Simulation summary

Nb3Ga4O14 in P-1; r²SCAN (remark: the magnetic order is undecided); largest atomic moment 0.72 μB; magnetisation 0.05 T; lead of parallel spins over the best other order 0.0 meV per magnetic atom